At the PBEsol on HSE06 geometries level, Li on Mg's site next to N on O's site in MgO (Fm-3m) (charge 0, spin 1, about C2v symmetry, nucleus: Li with 5 O at 1.96 to 2.16 Å and 1 N at 2.28 Å, part of the defect, 2.28 Å from the atom with the most spin) shows a contact hyperfine coupling to the lithium-7 nucleus of -0.36 MHz, a ⁷Li dipolar hyperfine coupling T (A∥ = a_iso + 2T) of 2.01 MHz, a ⁷Li quadrupolar coupling constant CQ of 0.01 MHz and a Voronoi spin population of the atom of 0.016 electrons.

At the r²SCAN on HSE06 geometries level, the In_Hf-Li_i complex in m-hafnia (charge +1, spin 1/2, about C1 symmetry, nucleus: Li with 5 O at 1.84 to 2.13 Å, 1 In at 2.36 Å and 1 Hf at 2.62 Å, part of the defect, 6.38 Å from the atom with the most spin) shows a contact hyperfine coupling to the lithium-7 nucleus of -0.19 MHz, a ⁷Li dipolar hyperfine coupling T (A∥ = a_iso + 2T) of 0.28 MHz, a ⁷Li quadrupolar coupling constant CQ of -0.27 MHz and a Voronoi spin population of the atom of 0.000 electrons.

At the HSE06 level, the Li_Al-Y_Al complex in AlN (aluminum nitride) (charge -1, spin 1/2, about Cs symmetry, nucleus: Li with 4 N at 1.95 to 2.18 Å, part of the defect, 2.18 Å from the atom with the most spin) shows a contact hyperfine coupling to the lithium-7 nucleus of -6.77 MHz, a ⁷Li dipolar hyperfine coupling T (A∥ = a_iso + 2T) of 2.55 MHz, a ⁷Li quadrupolar coupling constant CQ of -0.33 MHz, an EFG asymmetry parameter η of 0.26, a Voronoi spin population of the atom of 0.012 electrons and a PAW-sphere s spin population of the atom of -0.001 electrons.

At the PBEsol on HSE06 geometries level, N on O's site next to interstitial Li in α-quartz SiO2 (P3221) (charge +1, spin 1/2, about C1 symmetry, nucleus: Li with 3 O at 1.94 to 1.98 Å, 1 N at 2.00 Å and 2 Si at 2.58 Å, part of the defect, 2.0 Å from the atom with the most spin) shows a contact hyperfine coupling to the lithium-7 nucleus of -2.88 MHz, a ⁷Li dipolar hyperfine coupling T (A∥ = a_iso + 2T) of 2.39 MHz, a ⁷Li quadrupolar coupling constant CQ of -0.09 MHz and a Voronoi spin population of the atom of 0.003 electrons.